{"formula": "PbS (lead sulfide)", "sg": "Pnma, orthorhombic", "xc": "HSE06+D3", "computed smallest direct band-gap energy E_g,dir [eV]": 1.70, "computed band gap including spin-orbit coupling [eV]": 1.34, "density [g/cc]": 7.97, "decomposition energy ΔE_d (compound minus competing phases) [meV/atom]": 13, "observed": "PbS (Fm-3m): band gap 0.39 eV (300 K); PbS (cubic, Fm-3m): density 7.5 g/cm³; PbS (rocksalt, Fm-3m): smallest direct gap 0.41 eV (300 K, direct)"}
{"formula": "YReCoSi₂ (yttrium rhenium cobalt silicide)", "sg": "P4/nmm, tetragonal", "xc": "DFT (r2SCAN)", "V/N [Å^3/atom]": 15.8}
{"formula": "MnAu₅In intermetallic", "sg": "Cm, monoclinic", "case": "(111) surface plane", "xc": "DFT (r2SCAN)", "γ_surf [J m⁻²]": 0.91}
{"formula": "AlVO₃ (aluminum vanadium oxide)", "sg": "R3̄, rhombohedral", "case": "ion: Cu, by: interstitial, directions: 1", "xc": "r²SCAN+U+rVV10 (on a learned potential's structures, which DFT didn't relax again where its forces were small, with any size correction from that potential's own relaxations)", "E_m (Cu_i, lowest-barrier path) [eV]": 1.55}
{"formula": "TiSn5O12", "sg": "P2/c", "xc": "DD-r²SCANH with spin-orbit coupling", "computed band gap [eV]": 4.88}
{"formula": "Cu₄Sc₅Zr₁₀N₂₀ (copper scandium zirconium nitride)", "sg": "C2/m, monoclinic", "case": "(001) surface plane", "xc": "DFT (r2SCAN)", "electron work function [eV]": 5.08}
{"formula": "La₆Pd₃ZnSn₂ intermetallic", "sg": "Amm2, orthorhombic", "xc": "DFT (r2SCAN)", "shear modulus [GPa]": 13, "Young modulus [GPa]": 36}
{"formula": "AlMoO₃ (aluminum molybdenum oxide)", "sg": "R3̄, rhombohedral", "xc": "r²SCAN+U", "enthalpy of formation [eV/atom]": -2.64}
{"formula": "CsSc3Ir11Sb2", "sg": "P4/mmm", "xc": "DFT (r2SCAN)", "density [g/cc]": 13.66, "decomposition energy ΔE_d (compound minus competing phases) [meV/atom]": 62, "cohesive energy (E_coh) [eV/atom]": 6.20, "DOS at the Fermi level [per eV per atom]": 0.86}
{"formula": "Mg₃Ta₈Os₃Ir₅Al₃Sn₅", "sg": "R3m, rhombohedral", "xc": "DFT (r2SCAN)", "shear modulus [GPa]": 86.7, "Young modulus [GPa]": 226}
{"formula": "MgIn2Te4", "sg": "R-3m", "xc": "HSE06+D3", "enthalpy of formation [eV/atom]": -0.55}
{"formula": "Tm₁₃Te₂₀ (thulium telluride)", "sg": "P2/m, monoclinic", "xc": "r²SCAN+rVV10", "remark": "4f moments left out", "net magnetization [Bohr magnetons per atom]": 0.00}